First-principles data

Compound, Case, Functional, Remark, "Nearest-neighbour distance dNN of Pd (neighbour: Se), charge +1 [Å]", Displacement of Pd from the lattice site in charge state +1 [Å]
zinc selenide, Pd replacing Zn, r²SCAN, this charge state isn't settled, 2.50, 0.06